Computed values

According to r²SCAN, S substituted for Al at the (211) twin boundary of θ-phase CuAl2 (substituting for Al 1.2 Å from the boundary plane, one solute atom per 0.74 nm²) (remark: not checked against measurements; the solute relaxes over 1 Å off that site) has a segregation energy from a substitutional site in bulk CuAl2 (negative if bound) of -0.20 eV.